K3CaNi2F9 (P-3m1, No. 164) by r2SCAN+U → field gradient Vzz (Ca) -0.96 ×10²¹ V/m², field gradient's asymmetry (Ca) 0.00, quadrupole coupling size (Ca) 0.949 MHz, highest NQR line (Ca) 0.203 MHz, field gradient Vzz (Ni) 0.045 ×10²¹ V/m², field gradient's asymmetry (Ni) 0.00